crystal	case	functional	remark	ΔBE(F 1s) vs. F bonded to F in F2(g) [eV]
bare m-HfO2(001) surface	F atom (bonded to 2 Hf of the surface) of reacted F2 (split into 2 × F (on Hf)), surface coverage 0.95 nm⁻²	PBEsol ΔSCF on r2SCAN+rVV10 geometries	not checked against measurements; the surface is metastable, as it has a lower form; other products may be lower	-5.79